First-principles data

crystal & system & theory & remark & E$_{final}$ − E$_{initial}$ (relaxed slab + outgoing species at rest vs. untouched slab + free projectile) [eV] \\
\hline
Si(100)-(2×1), with one Cl on each dimer atom & one impact of a neutral 50 eV Ar atom, incident at 30° from the normal, on a line that passes 1.19 Å from Cl 1.9 Å above the top and 1.03 Å from Si 1.2 Å below the top, slab at 0 K & PBEsol on r2SCAN geometries & not checked against measurements; one trajectory, not a mean & 6.46 \\